DFT results

Compound	Space group	Case	Functional	Remark	Result
tetragonal Cd<sub>3</sub>Hg<sub>2</sub>S<sub>4</sub>Se	I-4m2	-	GGA-PBEsol	-	minimum optical phonon frequency ω<sub>min</sub> at the Γ point (imaginary modes negative) 18.37 1/cm
Pb3Sn2Se2Te3	C2/m	(110) surface, 8.3 Å film	rSCAN	doubtful: it includes the strain energy of another functional's geometry	surface energy σ 0.32 J m⁻²
orthorhombic intermetallic Hf<sub>5</sub>Ru<sub>6</sub>Sn (001)	Immm	slab thickness = 13.6 Å	r2SCAN+SOC	doubtful: it includes the strain energy of another functional's geometry	surface energy σ 2.77 J m⁻²
trigonal Sn<sub>3</sub>GeSSe<sub>7</sub>	P3m1	-	HSE06+D3(BJ)	-	calculated widest band gap in the vicinity of the Fermi level 0.838 eV; calculated E<sub>gap</sub> (HOMO-LUMO) 0.838 eV